DFT results

Crystal  Symmetry  System  Functional  Result
CuHg₂AlSe₄  Cm, monoclinic  +2% strain along the [001] axis, no transverse cell relaxation  HSE06  calculated direct band gap 0.591 eV
RbNaAg₂Te₂  P-3m1, trigonal  -  PBEsol  volume per atom 28.6 Å^3/atom